Computed values

At the PBEsol level, B2AsSb (P-4m2) shows an atomic volume of 15.7 Å³/atom.